orthorhombic perovskite LaGaO3 by DFT-HSE06 => calculated max. energy gap near E_F 5.454 eV, calculated gap between the highest occupied and lowest unoccupied levels 5.454 eV; vs experimental value: band gap 4.4 eV (orthorhombic perovskite)
Be3N2 (P63/mmc), (10-10) surface, 7.4 Å film by DFT (LDA) (remark: doubtful: it includes the strain energy of another functional's geometry) => surface energy γ 2.32 J/m2
Ge5Se5S (Cm) by PET-OMat-S (machine-learned potential) => average volume per atom 23.5 Å^3/atom
intermetallic CaYIr (F-43m) by r2SCAN+D3(BJ)-ATM+SOC (remark: doubtful: it includes the strain energy of another functional's geometry) => formation energy -0.52 eV atom⁻¹
Ta4NbCN4 (P3m1), neutral Ta vacancy (site 2 of 4), 40-site supercell, all Δμ = 0 relative to the elemental phases by vdW-DF-cx (remark: doubtful: it includes the strain energy of another functional's geometry) => E_form 4.11 eV
Cu2CdSiS2Se2 (C2), Sb substituting for Cd, sublattice concentration 1/4 by DFT-PBEsol (remark: doubtful) => net magnetic moment of the simulation cell (spin only) 0.112 μB, highest spin magnetic moment among all atomic sites 0.030 μB
Cu2ZnSiSSe3 (Cm), (010) surface, 15.4-Å-thick slab by DFT-PBEsol => surface energy γ 0.56 J/m2
lithium aluminum gallium sulfide (Li3Al2GaS6) (Cm) by DFT-PBEsol => formation energy -1.13 eV atom⁻¹
intermetallic PtNiAl3 (P3m1), Co substituting for Pt (site 2 of 3), sublattice concentration 1/12 by DFT-HSE06 => near-Fermi-level density of states (DOS, window half-width ≈ 0.4 eV) 0.191 states/eV per atom
silver nickel selenide (AgNi5Se8) (I-4m2) by DFT-r2SCAN => near-Fermi-level density of states (DOS, window half-width ≈ 0.4 eV) 0.619 states/eV per atom
intermetallic Pd5Au (C2/m), (010) surface, 8.3-Å-thick slab by optB88-vdW (remark: doubtful) => near-Fermi-level density of states (DOS, window half-width ≈ 0.2 eV) 1.972 states/eV per atom
vanadium manganese cobalt silicide (V2Mn3CoSi2) (R3m), Pt substituting for Co, sublattice concentration 1/4 by DFT-HSE06 => substitutional energy 0.20 eV
lanthanum zinc vanadium oxide (La2ZnVO6) (R-3), neutral La vacancy, 30-site supercell, all Δμ = 0 relative to the elemental phases by r2SCAN+rVV10 (remark: doubtful: it includes the strain energy of another functional's geometry) => E_form 7.57 eV
yttrium copper sulfide (YCuS2) (P3m1) by GW (G₀W₀@PBE) => calculated min. direct gap 2.602 eV
calcium palladium antimonide (Ca2Pd6Sb) (C2/m), (100) surface, 4.7-Å-thick slab by DFT-HSE06 (remark: doubtful) => near-Fermi-level density of states (DOS, window half-width ≈ 0.2 eV) 0.263 states/eV per atom
tantalum vanadium molybdenum carbide (Ta4VMoC4) (P-1), neutral C vacancy (next to 1 Mo, 3 Ta and 2 V), simulation box of 30 atoms by DFT-r2SCAN => near-Fermi-level density of states (DOS, window half-width ≈ 0.4 eV) 0.423 states/eV per atom
Cs2RhF4Cl2 (I4/mmm), neutral Cs vacancy, 36-atom cell by HISS => calculated gap between the highest occupied and lowest unoccupied levels 0.000 eV, net magnetic moment of the simulation cell (spin only) 5 μB, highest spin magnetic moment among all atomic sites 0.793 μB
titanium nickel germanide (TiNiGe), film, in (110) orientation,, about 8 Å thick, orientation given in the ordered crystal's axes, with silicon in place of the outermost germanium by optB86b-vdW => conduction band minimum below the vacuum level 4.16 eV
calcium gallium silicide (Ca8Ga2Si) (C2/m) by DFT-r2SCAN => average volume per atom 30.3 Å^3/atom
intermetallic InAuNiSn (P3m1), neutral Sn vacancy (site 3 of 3), simulation box of 36 atoms by DFT-HSE06 => near-Fermi-level density of states (DOS, window half-width ≈ 0.4 eV) 0.380 states/eV per atom
ordered Si0.5Ge8.5C (Pm), dopants on mutually distant sites by DFT-PBEsol => near-Fermi-level density of states (DOS, window half-width ≈ 0.4 eV) 0.098 states/eV per atom, E_int of the pair (< 0 for attraction) 0.003 eV
intermetallic CoAu5 (P4/mmm), (110) surface, 8.1-Å-thick slab by EAM (force field) => surface energy γ 1.13 J/m2
RbLi2AsCl6 (R-3) by DFT-HSE06 => average electron effective mass 1.09 m0
intermetallic Sc6Ru5Fe (Immm), neutral Sc-on-Ru antisite (site 2 of 3), simulation box of 24 atoms by HISS => near-Fermi-level density of states (DOS, window half-width ≈ 0.4 eV) 0.422 states/eV per atom, spin polarization P close to the Fermi level -4.57 %, net magnetic moment of the simulation cell (spin only) 2.924 μB, highest spin magnetic moment among all atomic sites 2.575 μB
hafnium nickel silicide (Hf3NiSi3) (C2/m), Zn substituting for Ni, sublattice concentration 1/6 by DFT-r2SCAN (remark: doubtful: the average over energy may be far from the value at the Fermi level itself, and can even change the other way) => near-Fermi-level density of states (DOS, window half-width ≈ 0.4 eV) 0.390 states/eV per atom
Zr5Pt3 (P-4m2) by DFT-r2SCAN => formation energy -0.81 eV atom⁻¹
intermetallic Au4Cu2Zn3, film, in (001) orientation,, ca. 12 Å thick, in the ordered crystal's own setting by DFT-HSE06 => calculated band-gap energy 0.00 eV
InGeTe (R-3m), 2D sheet, 1L by TASK => calculated min. direct gap 0.670 eV
intermetallic Rh2Ni (Pmmn), (010) surface, 9.2-Å-thick slab by DFT-r2SCAN => surface energy γ 2.58 J/m2
AuGeP2 (I-42d) by PET-OMat-S (machine-learned potential) (remark: without LO-TO splitting) => top zone-centre optical mode 339 cm-1
rubidium magnesium manganese fluoride (Rb2MgMnF6) (P4/mmm) by PBEsol+DMFT (remark: not the ground state) => maximum long-time d-shell magnetic moment in the paramagnetic phase 4.914 μB, largest instantaneous d-shell magnetic moment 4.923 μB
ScTiCo2, (110) film, about 8 Å thick, with Mg for the outermost Sc by DFT-HSE06 => calculated band-gap energy 0.00 eV